Calculated properties

MgCd4Se2Te3 in R3m, (11-20) surface, 4.5 Å film
functional: GGA-PBEsol
ionization potential: 5.63 eV

EuMo6Se8 in R-3, neutral Se vacancy (3-fold site), 30 atoms/cell
functional: GGA-PBEsol
mean outward shift of the defect site's first shell of neighbours: -0.027 Å
largest shift of a host atom: 0.112 Å

PdNiCu2 in R-3m, (11-20) surface, 3.9 Å thin film
functional: GGA-PBEsol
surface energy: 2.06 J/m²

Mn2CoSb in F-43m, (110) surface, 4.2 Å film
functional: GGA-PBEsol
net magnetic moment: 2.13 μB per atom

Ag2SnSe2Te in Cmc2_1, (010) surface, 11.3 Å thin film
functional: GGA-PBEsol
ionization potential: 5.19 eV

A15 Nb3Te, substitutional I on the Te site, 1/8 substitution
functional: MACE-MPA-0 (machine-learned potential)
substitution energy: 2.73 eV

Fr2TlAlF6 in Fm-3m, (110) surface, 9.6 Å thin film
functional: r²SCAN+D3(BJ)
calculated smallest direct gap: 4.795 eV

ordered WTe1.25S0.75 in Cm
functional: DFT-LDA
hole mass (harmonic mean over directions): 1.787 m_e

FrPbBi in Imm2, (010) surface, 10.8 Å thin film
functional: HSE06 hybrid DFT
electron affinity: 2.60 eV

KNaMoO2F4 in P4/nmm, (100) surface, 12.0 Å thin film
functional: HSE06 hybrid DFT
mean distance to the nearest neighbour: 1.977 Å
distance between the film's outermost nuclei: 12.59 Å
shortest distance between two atoms: 1.720 Å

CuAl5 in Pmmm, (110) surface, 6.7 Å thin film
functional: DFT-LDA
remark: doubtful: it includes the strain energy of another functional's geometry
surface energy: 0.98 J/m²

ScCo2NiC in P4/mmm, neutral Ni vacancy, 30-atom cell, from the pure elements
functional: r²SCAN+rVV10
formation energy: 0.03 eV